In the lab, undoped Mg3V2O8 (Cmce) shows an optical gap of 3.85 eV (fundamental absorption boundary, optical absorption). Within HSE12, S on the O site (site 1 of 3) in Mg3V2O8 (magnesium vanadium oxide) in Cmce (1 out of 16) is found to have a theoretical widest gap in the density of states around EF of 3.845 eV and a theoretical E_gap (HOMO-LUMO) of 3.845 eV. NiTeS2 in R-3m was studied in DFT (PBEsol), where its lowest zone-center optical phonon frequency (negative if imaginary) equals 54.62 1/cm. Within HSE06+D3(BJ), ordered InSe0.5S0.5 in P63mc is found to have a theoretical widest gap in the density of states around EF of 1.408 eV and a theoretical E_gap (HOMO-LUMO) of 1.408 eV. Within r2SCAN meta-GGA, the (10-11) surface of Cr2Rh2C (chromium rhodium carbide) in R-3m (7.0 Å thick) (remark: doubtful) is found to have a N(E) within ~0.2 eV of EF of 0.819 states/eV per atom, a spin polarization P close to the Fermi level of -3.91 % and a maximum atom-resolved spin moment of 2.311 μB. ordered Zn0.5Hg0.5Se in Cm was studied in r2SCAN meta-GGA, where its ρ equals 6.780 g/cm3, its ⟨dNN⟩ equals 2.512 Å, its a-axis lattice constant equals 15.46 Å, its length of lattice vector b equals 4.160 Å, its length of lattice vector c equals 7.268 Å and its lattice angle β of the conventional cell equals 117.4 deg. I on the Cl site in a sheet of TlOCl (1 out of 8) was studied in r2SCAN+rVV10 (remark: doubtful), where its EA equals 6.0 eV. CaLaPdAg in Pm was studied in r2SCAN meta-GGA, where its incompressibility equals 54 GPa. Within DFT (PBEsol), the ordered Hf2.5Ti0.5Rh2 (110) surface in P4/mmm (9.2 Å thick) is found to have a theoretical bandgap of 0.0 eV. Within r2SCAN+D3(BJ)-ATM, a sheet of Li2TeCl6 in P-31m (3 layers) is found to have a CBM effective mass of 1.04 m_0. The (100) surface of Sr3Cu2Ga7 in C2/m (4.6 Å film) was studied in HSE06 hybrid DFT (remark: doubtful), where its N(E) within ~0.2 eV of EF equals 0.444 states/eV per atom. Within DFT (PBEsol), In5Te2SeS2 in R-3m is found to have a G_Hill of 15.24 GPa, a VRH-averaged elastic modulus E of 41.63 GPa, an elastic tensor component C11 of 77.50 GPa, an elastic tensor component C12 of 43.78 GPa, an elastic tensor component C13 of 42.80 GPa and an elastic tensor component C33 of 58.74 GPa. Within r2SCAN+rVV10, As substituting for S (next to 3 Ta) in HfTaS2Te2 in P3m1 (1 in 8) is found to have a N(E) within ~0.4 eV of EF of 0.419 states/eV per atom. Cd on the Al site (site 3 of 4) in GaAl2N2As in P3m1 (1 out of 16) was studied in HSE06 hybrid DFT (remark: doubtful: it includes the strain energy of another functional's geometry), where its substitutional energy equals 2.0 eV. Within MACE-MPA-0 (machine-learned potential), a neutral Pd-on-Au antisite defect in Fe2Pd5Au intermetallic in Pbam (relative to the pure elements, supercell of 32 atoms) is found to have a ΔEf of -0.1 eV. A neutral S vacancy defect (site 6 of 10) in TaMo4S10 (tantalum molybdenum sulfide) in Cm (relative to the pure elements, supercell of 30 atoms) was studied in PET-OMat-S (machine-learned potential) (remark: doubtful: it includes the strain energy of another functional's geometry), where its ΔEf equals 2.9 eV. Within r2SCAN+rVV10, the (11-20) surface of MgCdZn2Te4 (magnesium cadmium zinc telluride) in P3m1 (8.8 Å thick) is found to have an EA of 3.3 eV. The (10-10) surface of CoNi2Zn intermetallic in R-3m (5.8 Å thick) was studied in r2SCAN meta-GGA, where its ⟨dNN⟩ equals 2.410 Å, its film thickness t from the outermost nuclear positions equals 5.279 Å and its shortest interatomic distance d_min equals 2.359 Å. A neutral Rh-on-Cu antisite in Rh2CuSi in P4/mmm (32-atom cell, from the pure elements) was studied in vdW-DF-C09 (remark: doubtful: it includes the strain energy of another functional's geometry), where its ΔEf equals 1.2 eV. The (010) surface of TiMo3 intermetallic in Cmmm (6.7 Å thick) was studied in HSEsol, where its E_vac − EF equals 4.8 eV. Within DFT (PBEsol), a neutral Al vacancy defect (next to 3 Al, 12 Co and 1 Nb) in TaNbCo8Al2 intermetallic in P3m1 (36-atom simulation cell) is found to have a N(E) within ~0.4 eV of EF of 1.255 states/eV per atom, a spin polarization P close to the Fermi level of -12.47 %, a net magnetic moment of the simulation cell (spin only) of 10.34 μB and a maximum atom-resolved spin moment of 0.939 μB. The (100) surface of PtSnTe in Pca21 (9.7 Å film) was studied in r2SCAN meta-GGA, where its E_vac − EF equals 4.6 eV. Pd5Ni in P4/mmm was studied in r2SCAN meta-GGA, where its N(E) within ~0.2 eV of EF equals 1.106 states/eV per atom, its spin polarization P close to the Fermi level equals -63.40 % and its maximum atom-resolved spin moment equals 1.095 μB. the corundum-type V2O3 (11-20) surface (9.5 Å thick) was studied in r2SCAN+D3(BJ) (remark: doubtful: it includes the strain energy of another functional's geometry), where its γ_surf equals 1.8 J m⁻². Within SevenNet-l3i5 (machine-learned potential), the (100) surface of CaCo4In6 intermetallic in I-42m (9.9 Å thick) is found to have a γ_surf of 0.9 J m⁻². Neutral O at an interstitial site in Mg2AgF5 (magnesium silver fluoride) in Cmcm (relative to the pure elements, supercell of 48 atoms) was studied in WC (remark: doubtful: it includes the strain energy of another functional's geometry), where its ΔEf equals 1.9 eV. Within HSE06 hybrid DFT, Ag3Au5Sn intermetallic in Imm2 is found to have a N(E) within ~0.4 eV of EF of 0.225 states/eV per atom and a ΔH_mix relative to Ag8Sn (I4/mmm) and Au8Sn (I4/mmm) of -46.26 meV/atom. the NaO2Br (010) surface in P21/c (17.0 Å thick) was studied in HSE06 hybrid DFT, where its theoretical minimum direct energy gap equals 3.692 eV. Within PET-OMat-S (machine-learned potential), CdHg2Zn2Se5 (cadmium mercury zinc selenide) in I-4m2 is found to have a formation energy from the elements of -0.5 eV/atom. Within DFT (PBEsol), NaAlSe2 in I4/mcm is found to have a formation energy from the elements of -1.0 eV/atom. A neutral Zn-on-Al antisite in Zn4Al3 in P63/m (28-atom cell) was studied in DFT (PBEsol), where its N(E) within ~0.4 eV of EF equals 0.347 states/eV per atom. A neutral Li-on-Nb antisite defect in Li3NbO4 (lithium niobium oxide) in Pmn21 (32-atom simulation cell) was studied in r2SCAN0 (remark: doubtful), where its theoretical widest gap in the density of states around EF equals 4.392 eV. A neutral native Ta interstitial in VTaO4 (vanadium tantalum oxide) in C2/m (36-atom simulation cell) was studied in DFT (PBEsol), where its net magnetic moment of the simulation cell (spin only) equals 16.97 μB and its maximum atom-resolved spin moment equals 1.928 μB.